Calculated properties

Calculations on Cu₂HgIn₂Se₅ (Cm) with SCAN (remark: doubtful: it includes the strain energy of another functional's geometry) yield a formation energy from the elements of -0.44 eV/atom. Calculations on Ta₄N₃ (I4/mmm) with PET-OMat-S (machine-learned potential) yield a volume of 12.0 Å^3/atom. Calculations on Li₂PbSnCl₆ (R3) with DFT (r2SCAN) yield a formation energy from the elements of -1.57 eV/atom. Calculations on ZnPdAu₆ (I4/mmm) with DFT-PBEsol yield a volume of 16.3 Å^3/atom.